{"compound": "tetragonal ordered In0.25Ga0.25Al0.5N", "space_group": "I-42m", "system": "neutral Ga monovacancy, 32-atom cell", "method": "r²SCAN", "total spin magnetic moment of the cell [Bohr magnetons]": 3, "maximum atom-resolved spin moment [Bohr magnetons]": 0.557}
{"compound": "monoclinic ordered Mg0.125Zn0.875S0.625Se0.375", "space_group": "Cm", "system": "As atom occupying a S lattice site (site 3 of 5), 1 in 10", "method": "PBEsol", "remark": "doubtful", "total spin magnetic moment of the cell [Bohr magnetons]": 0.333, "maximum atom-resolved spin moment [Bohr magnetons]": 0.092}
{"compound": "SeS", "space_group": "P1", "system": "Cl substituting for Se (site 1 of 3), 1 in 12", "method": "LDA", "total spin magnetic moment of the cell [Bohr magnetons]": 1, "maximum atom-resolved spin moment [Bohr magnetons]": 0.545}
{"compound": "monoclinic NiBiF5", "space_group": "C2/c", "system": "Fe atom occupying a Ni lattice site, 1 in 4", "method": "BEEF-vdW", "remark": "not the ground state", "total spin magnetic moment of the cell [Bohr magnetons]": 10, "maximum atom-resolved spin moment [Bohr magnetons]": 3.785}
{"compound": "monoclinic In5Ga2P2As5", "space_group": "Cm", "system": "Pb atom occupying an In lattice site (site 1 of 5), 1 in 20", "method": "mBEEF", "remark": "doubtful", "total spin magnetic moment of the cell [Bohr magnetons]": 0.333, "maximum atom-resolved spin moment [Bohr magnetons]": 0.040}
{"compound": "GeAs2Te4", "space_group": "R-3m", "system": "Re substituting for Ge, 1 in 4", "method": "PBEsol", "remark": "doubtful: the moment doesn't fit the electron count, so bands are partly filled on this k-mesh", "total spin magnetic moment of the cell [Bohr magnetons]": 1.304, "maximum atom-resolved spin moment [Bohr magnetons]": 1.023}
{"compound": "orthorhombic SiS2", "space_group": "Ibam", "system": "Rh atom occupying a Si lattice site, 25% Rh", "method": "PBEsol+SOC", "total spin magnetic moment of the cell [Bohr magnetons]": 0.983, "maximum atom-resolved spin moment [Bohr magnetons]": 0.384, "maximum absolute site-resolved orbital moment m_orb [Bohr magnetons]": 0.002}
{"compound": "monoclinic ordered Sn1.5Si1.5N4", "space_group": "C2", "system": "neutral Sn monovacancy (site 2 of 2), 28-atom cell", "method": "mBEEF", "total spin magnetic moment of the cell [Bohr magnetons]": 4, "maximum atom-resolved spin moment [Bohr magnetons]": 0.593}
{"compound": "triclinic Ba2SrAl2As4", "space_group": "P-1", "system": "neutral Al monovacancy, 36-atom cell", "method": "PBEsol", "remark": "doubtful", "total spin magnetic moment of the cell [Bohr magnetons]": 0.500, "maximum atom-resolved spin moment [Bohr magnetons]": 0.054}
{"compound": "trigonal NbGaF6", "space_group": "P312", "system": "neutral F monovacancy, 24-atom cell", "method": "PBEsol", "total spin magnetic moment of the cell [Bohr magnetons]": 1}
{"compound": "L12 CoPt3", "system": "Ni atom occupying a Co lattice site, 1 in 8", "method": "r²SCAN", "remark": "doubtful", "total spin magnetic moment of the cell [Bohr magnetons]": 21.83}
{"compound": "rhombohedral Ba2BiTaO6", "system": "Ir atom occupying a Ta lattice site, 1 in 4", "method": "r²SCAN", "total spin magnetic moment of the cell [Bohr magnetons]": 2, "maximum atom-resolved spin moment [Bohr magnetons]": 1.022}
{"compound": "ZnSeO3", "space_group": "Pnma", "system": "P substituting for O (1-fold site), 4.17% P", "method": "r²SCAN+D4", "total spin magnetic moment of the cell [Bohr magnetons]": 1, "maximum atom-resolved spin moment [Bohr magnetons]": 0.418}
{"compound": "monoclinic ordered GaSe0.75S0.25", "space_group": "C2/m", "system": "neutral Se antisite on the Ga site (site 4 of 4), 32-atom cell", "method": "r²SCAN+D3(BJ)", "total spin magnetic moment of the cell [Bohr magnetons]": 1, "maximum atom-resolved spin moment [Bohr magnetons]": 0.379}
{"compound": "wurtzite CdS", "space_group": "P63mc", "system": "Cu atom occupying a Cd lattice site, 1 in 18", "method": "PBEsol+SOC", "remark": "doubtful", "total spin magnetic moment of the cell [Bohr magnetons]": 0.311, "maximum atom-resolved spin moment [Bohr magnetons]": 0.110, "maximum absolute site-resolved orbital moment m_orb [Bohr magnetons]": 0.025}
{"compound": "rhombohedral MgLa2MnO6", "space_group": "R-3", "system": "Cu atom occupying a Mg lattice site, 1 in 4", "method": "SOGGA", "total spin magnetic moment of the cell [Bohr magnetons]": 13, "maximum atom-resolved spin moment [Bohr magnetons]": 2.677}
{"compound": "InGaTe2", "system": "Zn substituting for In in a sheet, 1 in 9", "method": "vdW-DF-cx", "remark": "doubtful", "total spin magnetic moment of the cell [Bohr magnetons]": 0.500, "maximum atom-resolved spin moment [Bohr magnetons]": 0.070}
{"compound": "rhombohedral Ba2LaTaO6", "space_group": "R-3", "system": "P atom occupying an O lattice site, 1 in 18", "method": "r²SCAN+D3(BJ)-ATM", "total spin magnetic moment of the cell [Bohr magnetons]": 1, "maximum atom-resolved spin moment [Bohr magnetons]": 0.520}
{"compound": "triclinic CuHgF5", "space_group": "P-1", "system": "Br atom occupying a F lattice site (next to 2 Cu), 1 in 20", "method": "LDA+U", "total spin magnetic moment of the cell [Bohr magnetons]": 0.000, "maximum atom-resolved spin moment [Bohr magnetons]": 1.000}
{"compound": "tetragonal Fe2PtNi", "space_group": "I4/mmm", "system": "neutral Pt monovacancy, 32-atom cell", "method": "r²SCAN+rVV10", "remark": "doubtful", "total spin magnetic moment of the cell [Bohr magnetons]": 56.69}
{"compound": "wurtzite InP", "space_group": "P63mc", "system": "Ir substituting for In, 1 in 18", "method": "HSE06", "remark": "doubtful", "total spin magnetic moment of the cell [Bohr magnetons]": 2, "maximum atom-resolved spin moment [Bohr magnetons]": 0.697}
{"compound": "tetragonal ordered Mg0.5Cd0.5S", "space_group": "P-4m2", "system": "neutral Cd monovacancy, 32-atom cell", "method": "r²SCAN", "total spin magnetic moment of the cell [Bohr magnetons]": 2, "maximum atom-resolved spin moment [Bohr magnetons]": 0.305}
{"compound": "trigonal Pb2GeBr6", "space_group": "P-31m", "system": "Sb atom occupying a Pb lattice site, 1 in 6", "method": "PBEsol+SOC", "remark": "doubtful: the cell's symmetry or starting geometry may have kept it from a lower structure", "total spin magnetic moment of the cell [Bohr magnetons]": 0.328, "maximum atom-resolved spin moment [Bohr magnetons]": 0.094}
{"compound": "monoclinic KICl2", "space_group": "C2/c", "system": "neutral native K interstitial, 32-atom cell", "method": "LDA", "total spin magnetic moment of the cell [Bohr magnetons]": 1, "maximum atom-resolved spin moment [Bohr magnetons]": 0.181}
{"compound": "cotunnite HfO2", "space_group": "Pnma", "system": "Ag substituting for Hf, 12.5% Ag", "method": "r²SCAN", "total spin magnetic moment of the cell [Bohr magnetons]": 1, "maximum atom-resolved spin moment [Bohr magnetons]": 0.270}
{"compound": "tetragonal Rb2NaHoF6", "space_group": "I4/m", "system": "Cs atom occupying a Rb lattice site, 1 in 6", "method": "PBEsol+SOC", "remark": "doubtful", "total spin magnetic moment of the cell [Bohr magnetons]": 11.65, "maximum atom-resolved spin moment [Bohr magnetons]": 3.748, "maximum absolute site-resolved orbital moment m_orb [Bohr magnetons]": 3.052}
{"compound": "monoclinic ordered Ga0.75Al0.25BN2", "space_group": "Cm", "system": "neutral Ga monovacancy (site 1 of 2), 32-atom cell", "method": "r²SCAN-L", "remark": "doubtful: the moment doesn't fit the electron count, so bands are partly filled on this k-mesh", "total spin magnetic moment of the cell [Bohr magnetons]": 1.733, "maximum atom-resolved spin moment [Bohr magnetons]": 0.536}
{"compound": "orthorhombic Cs2PdH2", "space_group": "Pnnm", "system": "Au atom occupying a Pd lattice site, 1 in 6", "method": "PBEsol", "remark": "doubtful: the moment doesn't fit the electron count, so bands are partly filled on this k-mesh", "total spin magnetic moment of the cell [Bohr magnetons]": 0.889, "maximum atom-resolved spin moment [Bohr magnetons]": 0.014}
{"compound": "tetragonal Cs2TeI4", "space_group": "I4/mmm", "system": "neutral Te monovacancy, 28-atom cell", "method": "PBEsol", "remark": "doubtful: the moment doesn't fit the electron count, so bands are partly filled on this k-mesh", "total spin magnetic moment of the cell [Bohr magnetons]": 1.002, "maximum atom-resolved spin moment [Bohr magnetons]": 0.203}
{"compound": "tetragonal ZrSiO4", "space_group": "I41/amd", "system": "Mg atom occupying a Si lattice site, 1 in 6", "method": "r²SCAN", "total spin magnetic moment of the cell [Bohr magnetons]": 1.999, "maximum atom-resolved spin moment [Bohr magnetons]": 0.294}
{"compound": "cubic Fr3IrF6", "space_group": "Fm-3m", "system": "neutral Fr monovacancy (12-fold site), 40-atom cell", "method": "r²SCAN-L", "total spin magnetic moment of the cell [Bohr magnetons]": 1, "maximum atom-resolved spin moment [Bohr magnetons]": 0.186}
{"compound": "orthorhombic Ag3PSe4", "space_group": "Pmn21", "system": "Fe atom occupying an Ag lattice site (site 2 of 2), 1 in 12", "method": "r²SCAN+rVV10", "total spin magnetic moment of the cell [Bohr magnetons]": 3, "maximum atom-resolved spin moment [Bohr magnetons]": 2.948}